Computed values

According to r2SCAN+rVV10, Cs3AcBi2Te6 (C2/m) has a cell volume per atom of 42.2 Å³/atom.

According to r2SCAN+rVV10, C18H14N2O3 (#2) has an occupation n_2p per N atom of 3.4 and an occupied N 2p band center relative to the valence band maximum of -5.12 eV.

At the r²SCAN level, ordered Hf0.5Zr0.5Ga3 (#123) shows a Hf 5d projected DOS at the Fermi level (states/eV per Hf atom) of 0.50, a Zr 4d projected DOS at the Fermi level (states/eV per Zr atom) of 0.58, a Ga 4s projected DOS at the Fermi level (states/eV per Ga atom) of 0.11 and a Ga 4p projected DOS at the Fermi level (states/eV per Ga atom) of 0.21.

At the HSE level, Sr6HoScB6O18 (#148) (remark: 4f levels left out) shows a computed band gap of 6.57 eV.

At the HSE level, C16H11NO3 (#2) shows a computed band gap of 1.43 eV.

According to r2SCAN+rVV10, YAtCl2 (#12) has an occupation n_4d per Y atom of 1.6, an occupation n_6p per At atom of 5.3, an occupied At 6p band center relative to the valence band maximum of -0.85 eV, an occupation n_3p per Cl atom of 5.4 and an occupied Cl 3p band center relative to the valence band maximum of -2.84 eV.

According to r²SCAN, Re4ThP2 (#65) has a g(E_F) of 0.27 per eV per atom.

At the r²SCAN level, PtRhMnHf (#119) shows a Hf 5d projected DOS at the Fermi level (states/eV per Hf atom) of 0.52, a Mn 3d projected DOS at the Fermi level (states/eV per Mn atom) of 0.20, a Rh 4d projected DOS at the Fermi level (states/eV per Rh atom) of 0.37 and a Pt 5d projected DOS at the Fermi level (states/eV per Pt atom) of 0.21.

At the r2SCAN+U shifted to the HSE06 gap level, Ga4MnO8 (#12) shows a static refractive index n(0) of 2.00, an optical dielectric constant of 4.01, an index of refraction n for 589 nm light of 2.06, a static electronic birefringence of 0.111, a Δn at 589 nm of 0.131 and an Abbe number (ν_d) of 21.

According to r2SCAN+U, strontium iron niobate (#123) has a VB1–VB2 splitting in the spin channel of the VBM of 0.45 eV.

At the r2SCAN+rVV10 level, WCu3Te4 (#215) shows a m(W) of 0.53 μB.

According to r²SCAN, Mg8ScY2 (#12) has a bulk elastic modulus of 42 GPa.

At the r²SCAN level, ThBeLaN3 (#11) shows a cell volume per atom of 15.2 Å³/atom.

According to r²SCAN, PtNiFe4 (#47) has a mean imaginary dielectric constant ε₂ due to interband transitions at wavelengths of 800 to 2500 nm of 29.

According to HSE, Al2AsP (P-4m2) has a computed band gap of 1.91 eV.

At the r²SCAN level, thallium triborate (#15) shows a NN B–O separation of 1.36 Å and a NN Tl–O separation of 2.69 Å.

At the r2SCAN+rVV10 level, Ba8NSe3S3 (#166) shows a Ba 5d projected DOS at the Fermi level (states/eV per Ba atom) of 0.16, a N 2p projected DOS at the Fermi level (states/eV per N atom) of 0.14, a Se 4p projected DOS at the Fermi level (states/eV per Se atom) of 0.009 and a S 3p projected DOS at the Fermi level (states/eV per S atom) of 0.006.

At the r2SCAN+rVV10 level, the Mössbauer hyperfine parameters of 119Sn in Bi2SnIn7 (#2) shows a Sn IS vs. CaSnO3 or SnO2 of 2.74 mm/s, a Mössbauer quadrupole splitting of tin of 0.53 mm/s, an electric field gradient V_zz at Sn of -5.90 ×10²¹ V/m² and a (V_xx − V_yy)/V_zz at the Sn site of 0.74.

According to HSE, InOBr (Pmmn) has a computed direct band gap of 3.51 eV, a computed band gap including spin-orbit coupling of 3.23 eV and a computed E_g^dir (with SOC) of 3.38 eV.

According to HSE, NiFe(PO4)2 (R3) has a magnitude of the largest Fe magnetic moment within atomic spheres of 4.14 μB, a magnitude of the largest Ni magnetic moment within atomic spheres of 1.80 μB and a magnitude of the largest O magnetic moment within atomic spheres of 0.41 μB.

At the r²SCAN level, TaTi2Ge2 (#127) shows a total DOS at the Fermi energy calculated with SOC of 0.44 per eV per atom.

According to r²SCAN, TaLiN2 (#15) has an average Li Bader charge of 0.89 e, an average Ta Bader charge of 2.63 e and an average N Bader charge of -1.76 e.

According to r2SCAN+rVV10 shifted to the HSE06 gap, C18H10N2O (#2) has a static refractive index n(0) of 2.01, an optical dielectric constant of 4.06, an index of refraction n for 589 nm light of 2.25, a static electronic birefringence of 0.776, a Δn at 589 nm of 1.194 and a photon energy hν at the 1 per micron onset of direct absorption of 2.60 eV.

At the HSE level, CsScSnF6 (P3) shows a computed direct band gap of 6.09 eV, a computed band gap including spin-orbit coupling of 5.94 eV and a computed E_g^dir (with SOC) of 6.05 eV.